Si, (Bi_Si + F_i) complex, charge state 0, C_3v symmetry | DFT (r2SCAN) | length of the F–Si bond at the defect center in a supercell of 64 lattice sites with single-k-point sampling: 1.721 Å | total magnetic moment (spin contribution): 0 μB
gas-phase ion-pair formation e⁻ + InF3(NCMe) → InF2(NCMe)⁺ + F⁻ + e⁻, NCMe: acetonitrile | ωB97M-V//ωB97X-D3(BJ) (remark: not checked against measurements) | thermodynamic threshold energy at 0 K: 8.56 eV
reaction C2H4* + O* → CH2CH* + OH* on the Mo(110) surface | harmonic transition-state theory on RPBE//rev-vdW-DF2 | lg(kf/s⁻¹) at 200 °C, site-normalised, unit coverages: -1.5 | lg(kf/s⁻¹) at 300 °C, site-normalised, unit coverages: 1.1 | lg(kf/s⁻¹) at 400 °C, site-normalised, unit coverages: 2.9 | log10 of the reverse rate constant in s⁻¹ at 300 °C, per site at unit coverages: 6.7
AlN, C_i, total magnetization (μB): 2 for q = 0, 1 for q = -1, metastable minimum for q = 0 | hybrid DFT (HSE06) (remark: the spin is unsure) | (0/-) acceptor level above the valence band: 3.59 eV | (0/-) acceptor level below the conduction band: 2.00 eV
free-standing (0001) film of 4 cation layers cut from hexagonal (P-3m1) La2O3, indexed using lattice parameters 3.9, 3.9 and 6.1 Å, 2×2 simulation cell, 7 H2O per 53 Å² added to each of the two surfaces | r2SCAN+rVV10 (remark: not checked against measurements; the film left that phase as it relaxed, and what it became depends on the search; the phase may yet survive in DFT) | bond length averaged over cation layer 1 as counted from each of the two surfaces: 2.505 Å | bond length averaged over cation layer 2 as counted from each of the two surfaces: 2.454 Å
Ni + In system (two neutral atoms in free space), spin-polarized (unrestricted), lowest state found | scalar-relativistic r2SCAN | difference between the numbers of majority- and minority-spin electrons at 0.3 Å: 1 | difference between the numbers of majority- and minority-spin electrons at 0.35 Å: 3 | difference between the numbers of majority- and minority-spin electrons at 0.4 Å: 1 | difference between the numbers of majority- and minority-spin electrons at 0.45 Å: 3 | difference between the numbers of majority- and minority-spin electrons at 0.5 Å: 3 | difference between the numbers of majority- and minority-spin electrons at 0.6 Å: 1
monoclinic O2Zr, (N_O + Va_O) complex, charge 0, spin 1/2, on the O site with 4 Zr at a mean 2.21 Å and the O site with 3 Zr at a mean 2.09 Å, about C1 symmetry, nucleus: Zr with 7 O at 2.06 to 2.28 Å, 3.39 Å from the atom with the most spin | hybrid DFT (HSE06) (remark: hardly checked against measurements for such a metal; much of the isotropic part may be the PAW potential's error; the isotropic part is numerically unsure by about 3 MHz; the orbital term is left out, and may be large; the isotropic part lacks core polarization) | ⁹¹Zr principal hyperfine coupling constant of smallest magnitude: -8.04 MHz | intermediate-magnitude principal value of the ⁹¹Zr hyperfine tensor: -8.76 MHz | largest-magnitude principal value of the ⁹¹Zr hyperfine tensor: -9.70 MHz
aqueous conversion of [Sc(NH3)(H2O)7]³⁺ (square antiprismatic, singlet) to [Sc(NH3)(H2O)6]³⁺ (capped trigonal prismatic, singlet), atom balance closed with H2O(liq) | LC-ωPBE-D3(BJ)/SMD//B3LYP-D4 with no outer waters (remark: not checked against measurements) | ΔG° at 25 °C: -13.3 kJ/mol
near-interface Si dangling bond (back bonds: 2 N, 1 O) in Si2N2O on Si(001), 3.4 Å into the amorphous Si2N2O from interface 2, total charge 0, reaction: Si-H + H2O → Si-OH + H2 | r2SCAN + transition-state theory with a kT/h prefactor (remark: one path at one site in one model; not checked against measurements) | log10(k_forward [s⁻¹]), ZPE included, at 125 °C: -7.5 | log10(k_forward [s⁻¹]), ZPE included, at 400 °C: 1.0 | log10 of the backward rate constant in s⁻¹, including ZPE correction, at 125 °C: -16.8 | log10 of the backward rate constant in s⁻¹, including ZPE correction, at 400 °C: -4.4
zincblende Ge0.5Si0.5 (F-43m, cubic), Sb_Ge, ordered structure, +1 charge state, defect concentration 1×10²⁰ cm⁻³, 300 K, RTA, electron-phonon scattering neglected | PBEsol (partly with r2SCAN force constants) + T-matrix and Boltzmann transport (remark: the same calculation in r2SCAN missed its lab check on dopants that give free carriers; the real, disordered material conducts heat much less well) | phonon frequency at 50% cumulative lattice thermal conductivity: 1.6 THz | Λph at 50% cumulative κph: 850 nm
freestanding monolayer h-BN with S substituted at the N site | dielectric-dependent range-separated hybrid r2SCAN (remark: such values missed their lab check) | (+/0) donor level above the valence band: 4.52 eV | (+1/0) charge transition level relative to the vacuum level: -3.33 eV | (0/-) acceptor level above the valence band: 6.11 eV | (0/-1) charge transition level relative to the vacuum level: -1.74 eV
hydroxylated low-quartz SiO2(0001) with 9.7 geminal Si-OH per nm², etch step (*O)2Si(OH)2 + H2O(g) → (*O)Si(OH)3 + *OH (H2O breaking the Si-O back bond), cell area 1.44 nm² | ωB97M-V//r2SCAN+rVV10 (remark: not checked against measurements) | reactant adsorption energy before reaction (negative means binding): -0.44 eV | reaction energy with the separated reactants as the zero of energy: 0.27 eV | best-site reaction energy, ΔEr, with the separated reactants as the zero of energy: 0.10 eV
a-InGaZnO4 at a low density of 5.24 g/cm³, O atom (bonded to 2 Ga and 1 Zn; to 2 Ga and 2 Zn without the defect; 2.74 Å from the defect) at an O vacancy holding one H (charge -1; as H on metal; the missing O was bonded to 2 Ga and 1 Zn; nearest metals Ga at 1.7 Å, Ga at 1.8 Å, Zn at 3.1 Å, Zn at 3.3 Å and In at 3.4 Å) | DFT (r2SCAN) (remark: not checked against measurements; a learned potential made the glass; metals trap two of the electrons, and in HSE06 such forms are almost never as stable as charge +1; without the cell's charged background, about 0.2 eV higher per unit of positive charge; with the core hole its sign may differ) | initial-state chemical shift of the O 1s binding energy from its mean in the defect-free film: 0.05 eV | initial-state O 1s core-level binding energy shift relative to the same atom in the defect-free structure: -0.30 eV
LiSn (P2/m, monoclinic), r2SCAN-optimized geometry with lattice parameters b < a < c | r2SCAN+SOC | ⟨vF⟩: 11.7 ×10⁵ m/s
beta-N4Si3, Si_i, overall spin moment 0 μB when the defect charge is -2, 1 μB when it is -3 | HISS (remark: this method missed its lab check) | (2-/3-) triple acceptor level above the valence band: 5.55 eV | (2-/3-) triple acceptor level below the conduction band: 1.08 eV
clean (0001) surface of ruthenium, reaction Hf(NMe2)4 → C8H23HfN4* + H* (by C-H scission; Hf(NMe2)4 = tetrakis(dimethylamido)hafnium) at a full inhibitor layer of 1,2,4-triazole (bound by triazole → C2H3N3*; 3.8 per nm²), less one molecule per cell,, supercell area of 1.57 nm² | r2SCAN+rVV10 (remark: not checked against measurements; an unconfirmed saddle) | TS energy relative to separated reactants: -0.62 eV | ETS − EIS, with the adsorbed state as initial state (IS): 0.43 eV | change in transition-state energy on inhibition, inhibited minus uninhibited, most favourable site on each surface: 2.95 eV